Calculated properties

r²SCAN predicts that trigonal Li$_2$ZnS$_2$ (P3m1, #156) has a static ε$_r$ of 12.0.
r2SCAN, with HSE06's ε∞ predicts that monoclinic TiNbVO$_6$ (P2$_1$, #4) has a static ε$_r$ of 56.3.
r2SCAN+U, with HSE06's ε∞ gives orthorhombic LuCuO$_3$ (Pnma, #62) a static ε$_r$ of 19.5.
r²SCAN predicts that rhombohedral Si(BO$_3$)F (R3, #146) has a static ε$_r$ of 3.0.
r2SCAN0 gives trigonal Ba$_2$MgF$_6$ (P-3m1, #164) a static ε$_r$ of 11.3.
PBEsol+U predicts that rhombohedral CsRb$_3$Ba$_4$Fe$_2$Nb$_6$O$_{24}$ (R3m, #160) has a static ε$_r$ of 178.8.
r2SCAN+rVV10 predicts that Ba2YSb3Te8 (P21/m) has a static ε$_r$ of 38.6.
r2SCAN+rVV10 predicts that rhombohedral NaLiSn$_2$Br$_3$Cl$_3$ (R3, #146) has a static ε$_r$ of 12.5.
r2SCAN+rVV10 predicts that K2MgTe2 (Cmc21) has a static ε$_r$ of 7.1.
r²SCAN predicts that WO3 (P21/c) has a static ε$_r$ of 35.6. When WO3 (monoclinic, P21/c) is measured, the static permittivity is 1000 (298 K, approximate value).
r2SCAN, with HSE06's ε∞ predicts that tetragonal NbVO$_4$ (I4$_1$md, #109) has a static ε$_r$ of 188.8.
r2SCANh predicts that tetragonal Zn$_{10}$Si$_9$As$_{12}$P$_4$Te$_4$ (I-4, #82) has a static ε$_r$ of 11.6.
r²SCAN gives rhombohedral calcium titanium trioxide (R3c, #161) a static ε$_r$ of 52.3. Experimentally, CaTiO3 (Pnma) has a static permittivity of 167.7 (ceramic, 298 K, at 1 MHz).
HSE predicts that orthorhombic RbGdTi$_2$O$_6$ (Cmc2$_1$, #36) has a static ε$_r$ of 20.8.
HSEsol predicts that NaYSnS4 (P2/c) has a static ε$_r$ of 11.8.
r2SCAN+D4 predicts that triclinic Bi$_3$As$_5$O$_{12}$ (P1, #1) has a static ε$_r$ of 13.1.
r2SCANh predicts that rhombohedral barium titanium oxide has a static ε$_r$ of 36.7. Measurements on BaTiO3 (R3m) find a static permittivity of 500 (trigonal perovskite, 173 to 203 K, approximate, below 100 MHz).
PBE0 gives cubic lutetium aluminium garnet (Ia-3d, #230) a static ε$_r$ of 11.5.
r2SCAN0 predicts that monoclinic K$_2$Ba$_2$TeO$_6$ (C2/c, #15) has a static ε$_r$ of 11.2.
HSE predicts that rhombohedral Mg$_3$MoO$_6$ (R3, #146) has a static ε$_r$ of 17.7.
r2SCAN+rVV10 predicts that trigonal BeGaAsTe (P3m1, #156) has a static ε$_r$ of 10.6.
r2SCANh gives orthorhombic CaTi$_2$O$_5$ (Pmmn, #59) a static ε$_r$ of 11.3.
r2SCAN+U, with HSE06's ε∞ predicts that triclinic MnV$_5$O$_{12}$ (P1, #1) has a static ε$_r$ of 147.4.
r²SCAN gives MgGa2HfN4 (R-3m) a static ε$_r$ of 26.2.